DFT results

Within r2SCAN ΔSCF on r2SCAN+rVV10 geometries, a Si atom (in Cl3Si; bonded to 3 Cl, and to 3 W of the surface) of the adsorbed product of the step SiCl4 → SiCl3* + Cl* on bare W(110) (coverage 0.88 per nm²) (remark: not checked against measurements; the product may have lower forms) is found to have an EB(Si 2p3/2) + Φ(adsorbate-free surface) − EB(Si 2p3/2 of Si bonded to 4 Cl in gas-phase SiCl4) of -3.97 eV, a Si 2p3/2 binding-energy shift excluding final-state relaxation, with the pre-adsorption surface work function added (reference: Si bonded to 4 Cl in gas-phase SiCl4) of -1.02 eV and a final-state (FS) term of the Si 2p3/2 CLS (ref. Si bound to 4 Cl in SiCl4 gas, adsorbate-free surface WF added) of -2.95 eV.